First-principles data

* CrMn2Pt in P4/mmm: DFT-r2SCAN net magnetization 0.81 T, spin polarization ratio at the Fermi level -41 %